| Compound | Case | Theory | Intramolecular Ir–C bond length of the adsorbed species [Å] | Intramolecular C–O bond length of the adsorbed species [Å] |
|---|---|---|---|---|
| Ir(Me-amd)(CO) adsorbed on Ir(111) | Me-amd: N,N'-dimethylacetamidinate | rev-vdW-DF2 | 2.00 | 1.19 |